{"compound": "SeSiTa2Te", "space_group": "P3m1", "system": "ε = +2% along [1-100], all other strain components zero", "method": "OFR2", "DOS within ~0.2 eV of E_F [states/eV per atom]": 0.286}